* InGaCdO4 (R3m, no. 160): DFT-LDA cell volume per atom 12.6 Å³/atom
* MoPt2Si3 (Pmc21): DFT (PBEsol) density of electronic states g(E) within roughly 0.4 eV on either side of the Fermi level 0.221 states/eV per atom
* BN, 2D slab: Tersoff (force field) minimum optical phonon frequency ω_min at the Γ point (imaginary modes negative) 882.6 1/cm
* Cs2LiIrC6N6 (Fm-3m), +3.6% biaxial strain in the (001) plane: DFT (PBEsol) calculated Eg (direct) 5.563 eV
* MgAlSe2I (P2/m, no. 10), applied [001]–[010] shear of +3.6%: DFT (PBEsol) minimum optical phonon frequency ω_min at the Γ point (imaginary modes negative) 38.43 1/cm, average ε∞ 6.644, static refractive index n(0) averaged over directions 2.578
* Co6ZrSiGe5 (P-6m2, no. 187), ε_[1-100] = +0.5%, uniaxial: PET-OMat-S (machine-learned potential) cell volume per atom 13.1 Å³/atom
* YSc2N3 (Immm, no. 71), at 4 GPa: rev-vdW-DF2 cell volume per atom 12.2 Å³/atom
* CSiO4 (P-3m1, no. 164): DFT (r2SCAN) formation energy per atom -1.52 eV per atom
* Be4HfTi3Si4 (P2/m), +4.5% shear strain between [010] and [001]: SevenNet-0 (machine-learned potential) E_strained − E_unstrained 8.597 meV/atom, stress in shear 4.514 GPa
* Cd2SSe (Cm), Cm order with 44% unlike pairs: DFT (r2SCAN) cell volume per atom 27.2 Å³/atom
* GaAs, cell parameters taken from GaP: hybrid DFT (HSE06) calculated bandgap 1.86 eV [experiment: unstrained GaAs (zincblende, F-43m): band gap 1.4 eV]
* BiSbTe3, sheet, +3% biaxial strain in its plane: HSE06@PBE (remark: doubtful) EA 4.53 eV